hydroxylated monoclinic HfO2(-111), with 2.3 terminal OH and 2.3 bridging OH per nm², C atom (in C3H9Si; bonded to 3 H and Si; one of 3 alike) of the adsorbed product of the step O-H* + SiMe3Cl → O-SiMe3* + HCl, coverage 0.76 per nm² by PBEsol ΔSCF on r2SCAN+rVV10 geometries (remark: its lab check passed, but had no case like this; the product may have lower forms) -> C 1s core-electron binding energy (CEBE) from the adsorbate-free substrate's vacuum level on a scale anchored to one measured line 289.11 eV
0.25 ML O(hcp)/Ru(0001)-(2×2), C atom (bonded to 3 H and Si; one of 2 alike) of intact adsorbed SiMe2(NMe2)2, coverage 0.99 per nm² by r2SCAN ΔSCF on r2SCAN+rVV10 geometries (remark: its lab check passed, but had no case like this; the hole is probably overscreened in this small cell; a charge-transfer final state, so the main line may lie higher) -> C 1s XPS peak position on a Fermi-referenced binding-energy scale calibrated with one measured line 284.97 eV
α-cristobalite SiO2(101) with 4.9 single silanols per nm², C atom (bonded to 3 H and C; one of 6 alike) of intact adsorbed Al(OiPr)3, coverage 0.61 per nm² by PBEsol ΔSCF on r2SCAN+rVV10 geometries (remark: its lab check passed, but had no case like this) -> C 1s core-electron binding energy (CEBE) from the adsorbate-free substrate's vacuum level on a scale anchored to one measured line 289.77 eV